Relaxed structures from a DFT study of the aqueous equilibrium [Pb(C4H4O6)(H2O)2] ⇌ [Pb(C4H3O6)(H2O)2]⁻ + H⁺; ligand, in any protonation state: L-tartrate

They can include metastable forms and fragments. Learned potentials proposed many of the starting structures.

A dissolved species (4 C, 5 H, 7 O and 1 Pb atoms, charge -1, singlet), relaxed in B3LYP-D4 in a continuum of water:
17
pbc="F F F"
Pb -0.572 1.724 -1.611
O 1.082 0.196 -2.642
C 1.137 -0.91 -2.001
O 1.982 -1.806 -2.205
C 0.095 -1.088 -0.866
O -1.091 -0.405 -1.126
C 0.743 -0.557 0.437
O 1.004 0.845 0.265
C -0.184 -0.769 1.651
O -0.596 0.283 2.229
O -0.447 -1.945 1.98
H -0.076 -2.17 -0.736
H 1.693 -1.083 0.626
O -1.997 2.041 0.641
H -1.531 1.442 1.275
H -1.894 2.933 1.007
H 0.65 1.269 1.075

A dissolved species (4 C, 3 H, 6 O and 1 Pb atoms, charge -1, singlet), relaxed in B3LYP-D4 in a continuum of water:
14
pbc="F F F"
Pb 1.052 1.613 -2.211
O 1.836 -0.458 -1.319
C 0.908 -1.165 -0.777
O 1.109 -2.259 -0.218
C -0.519 -0.566 -0.807
O -0.719 0.284 -1.892
C -0.816 0.171 0.542
O -1.07 -0.757 1.577
C 0.282 1.159 0.982
O 0.695 2.027 0.138
O 0.694 1.067 2.154
H -1.224 -1.417 -0.838
H -1.721 0.775 0.344
H -0.508 -0.473 2.325

A dissolved species (4 C, 9 H, 9 O and 1 Pb atoms, charge -1, singlet), relaxed in B3LYP-D4 in a continuum of water:
23
pbc="F F F"
Pb 0.207 -1.623 -1.475
O 0.739 0.701 -1.63
C 1.216 1.245 -0.571
O 1.708 2.392 -0.547
C 1.146 0.422 0.739
O 0.948 -0.932 0.535
C 0.053 1.016 1.704
O 0.476 2.242 2.274
C -1.301 1.208 1.002
O -1.608 2.381 0.683
O -2.008 0.18 0.764
H 2.104 0.613 1.263
H -0.06 0.272 2.508
O -1.594 -2.496 0.519
O 2.88 -1.602 -2.152
O -2.165 -0.355 -1.885
H -0.019 2.936 1.798
H -1.733 -1.543 0.751
H -2.44 -2.787 0.146
H 3.332 -2.349 -1.728
H 3.252 -0.817 -1.719
H -2.848 -1.026 -2.036
H -2.282 -0.078 -0.942

A dissolved species (4 C, 5 H, 7 O and 1 Pb atoms, charge -1, singlet), relaxed in B3LYP-D4 in a continuum of water:
17
pbc="F F F"
Pb -1.703 1.881 -1.442
O -1.878 -0.239 -0.296
C -1.338 -0.428 0.847
O -1.833 -0.106 1.943
C 0.049 -1.09 0.855
O 0.457 -1.33 2.188
C 1.147 -0.263 0.103
O 1.18 -0.521 -1.279
C 1.069 1.233 0.474
O 0.365 2.014 -0.261
O 1.681 1.613 1.49
H -0.028 -2.046 0.309
H 2.095 -0.638 0.515
O -0.476 0.738 -2.935
H -1.045 0.138 -3.444
H -0.227 -0.916 2.749
H 0.484 -0.041 -1.814

A dissolved species with 12 outer waters (4 C, 27 H, 18 O and 1 Pb atoms, charge -1, singlet), relaxed in B3LYP-D4 in a continuum of water:
50
pbc="F F F"
Pb 0.643 1.25 -3.027
O 0.631 -0.93 -1.803
C -0.495 -1.306 -1.333
O -0.704 -2.423 -0.816
C -1.636 -0.271 -1.417
O -1.537 0.501 -2.574
C -1.645 0.629 -0.138
O -2.012 -0.124 1.002
C -0.314 1.354 0.117
O 0.171 2.089 -0.794
O 0.225 1.181 1.239
H -2.589 -0.829 -1.394
H -2.402 1.409 -0.328
H -1.267 -0.043 1.628
O -0.602 1.779 3.807
H -0.307 1.659 2.877
H 0.095 2.306 4.225
O 3.171 1.288 -1.684
H 3.111 1.467 -0.707
H 3.807 1.93 -2.032
O -0.471 -3.612 1.672
H -0.515 -3.202 0.782
H -1.229 -3.212 2.158
O -0.522 -0.933 4.469
H 0.262 -1.291 3.987
H -0.528 0.033 4.281
O 2.955 1.523 1.025
H 1.977 1.499 1.145
H 3.236 0.609 1.26
O 1.479 -2.246 3.083
H 2.15 -1.868 2.472
H 0.855 -2.76 2.516
O -2.182 -0.853 -4.773
H -3.142 -0.771 -4.864
H -1.961 -0.35 -3.937
O -0.581 3.625 -3.477
H -1.532 3.38 -3.33
H -0.516 3.84 -4.42
O 3.22 -1.484 -1.26
H 2.245 -1.489 -1.42
H 3.449 -0.562 -1.505
O -3.031 2.626 -2.873
H -3.617 2.471 -3.629
H -2.541 1.756 -2.73
O -2.488 -2.223 3.05
H -2.703 -1.62 2.318
H -1.832 -1.716 3.595
O 3.473 -1.191 1.422
H 4.348 -1.514 1.688
H 3.402 -1.385 0.448

A dissolved species with 12 outer waters (4 C, 29 H, 19 O and 1 Pb atoms, charge -1, singlet), relaxed in B3LYP-D4 in a continuum of water:
53
pbc="F F F"
Pb -1.057 0.982 -1.979
O 0.518 -0.551 -3.291
C 1.023 -1.416 -2.51
O 2.004 -2.148 -2.792
C 0.402 -1.511 -1.1
O -0.929 -1.1 -1.083
C 1.25 -0.602 -0.167
O 1.1 0.726 -0.668
C 0.77 -0.797 1.281
O 0.086 0.121 1.827
O 1.081 -1.884 1.822
H 0.511 -2.551 -0.75
H 2.308 -0.903 -0.215
O -1.701 1.592 0.419
H -1.084 1.018 0.944
H -1.46 2.514 0.68
H 1.265 1.417 0.026
O -2.066 2.889 3.803
H -1.684 3.153 4.653
H -2.01 1.897 3.791
O -1.907 0.148 3.705
H -1.153 0.059 3.075
H -2.7 -0.141 3.188
O -4.065 -0.733 2.212
H -4.31 0.042 1.658
H -3.552 -1.319 1.602
O 3.138 -3.876 -0.985
H 2.712 -3.255 -1.626
H 3.792 -4.359 -1.512
O -1.084 -2.848 3.16
H -1.452 -2.084 3.635
H -0.234 -2.506 2.787
O 1.511 0.288 -5.686
H 1.125 -0.008 -4.824
H 1.576 1.252 -5.614
O 3.724 -1.12 -4.664
H 3.126 -1.561 -4.012
H 3.098 -0.568 -5.182
O -0.945 3.943 1.564
H -1.345 3.658 2.428
H -1.3 4.824 1.372
O -2.471 -2.392 0.692
H -1.873 -1.891 0.069
H -1.927 -2.611 1.479
O 1.464 2.528 1.366
H 0.728 3.178 1.354
H 1.089 1.79 1.887
O 5.004 0.657 -2.993
H 4.578 0.02 -3.62
H 5.913 0.747 -3.314
O -4.428 1.476 0.556
H -4.718 2.266 1.037
H -3.443 1.549 0.515

A dissolved species with 12 outer waters (4 C, 33 H, 21 O and 1 Pb atoms, charge -1, singlet), relaxed in B3LYP-D4 in a continuum of water:
59
pbc="F F F"
Pb -0.827 1.7 0.034
O 1.489 0.712 -0.402
C 1.58 -0.476 0.026
O 2.656 -1.134 0.059
C 0.294 -1.126 0.57
O -0.848 -0.584 -0.013
C 0.28 -0.944 2.105
O 0.231 0.45 2.402
C -0.936 -1.659 2.72
O -1.776 -0.914 3.313
O -0.998 -2.901 2.6
H 0.37 -2.209 0.371
H 1.192 -1.386 2.538
O -3.194 0.998 1.881
H -2.707 0.317 2.397
H -3.501 1.643 2.534
H -0.523 0.57 3.014
O -0.799 1.865 -2.511
H 0.042 2.137 -2.952
H -1.47 2.557 -2.699
O -3.288 1.317 -0.858
H -3.617 1.028 0.016
H -3.363 0.555 -1.492
O 2.506 1.978 2.713
H 2.323 2.778 2.198
H 1.692 1.432 2.619
O -3.066 3.489 -2.545
H -3.31 2.842 -1.845
H -2.954 4.332 -2.08
O 4.528 0.516 1.409
H 3.987 -0.095 0.866
H 3.853 1.054 1.88
O 3.418 1.959 -1.789
H 2.768 1.533 -1.169
H 3.903 2.615 -1.266
O 2.82 -3.631 1.184
H 2.746 -2.736 0.772
H 3.743 -3.888 1.047
O 1.585 2.304 -3.742
H 2.327 2.344 -3.088
H 1.769 2.975 -4.416
O -3.205 -4.247 3.578
H -2.402 -3.806 3.21
H -3.656 -3.505 4.032
O 3.872 -0.775 -2.433
H 3.531 -1.01 -1.541
H 3.976 0.195 -2.362
O 1.417 -0.539 -3.832
H 2.261 -0.715 -3.357
H 1.408 0.436 -3.924
O -0.851 -1.528 -2.49
H -0.829 -1.151 -1.563
H -0.072 -1.139 -2.95
O -4.018 -1.729 4.628
H -3.838 -1.631 5.575
H -3.184 -1.437 4.178
O -3.376 -0.619 -2.756
H -2.436 -0.944 -2.792
H -3.524 -0.172 -3.603
